First-principles data

| formula | system | method | remark | energy of the segregated solute minus that of the solute on a substitutional site in bulk Cu [eV] |
|---|---|---|---|---|
| Ta at the Σ13 (510)[001] symmetric tilt grain boundary in fcc Cu | substituting for Cu 3.5 Å from the boundary plane, one solute atom per 0.98 nm² | DFT-r2SCAN | this method missed its lab check | -0.23 |